Computed values

DFT (r2SCAN) gives V2Au3 [P4/nmm] (remark: doubtful) a cell volume per atom of 16.2 Å3/atom.